First-principles data

[r2SCAN meta-GGA] Ti3CuC2 in P63/mmc (remark: the magnetic order is undecided): net magnetic moment = 0.10 μB per atom
[r2SCAN meta-GGA] CaSO4 in Cm: bulk modulus = 28 GPa [measured: CaSO4 (anhydrite, Cmcm): bulk modulus = 56.1 GPa (isotropic polycrystal average)]
[HSE06 hybrid DFT] Cu3GeO4 in C2/m (remark: the magnetic order is undecided): largest atomic moment = 0.74 μB, magnetisation = 0.13 T, lead of parallel spins over the best other order = 0.0 meV per magnetic atom
[r2SCAN+U] Mg4NiMn3O8 in R-3m, (12-32) face: surface energy = 1.50 J/m²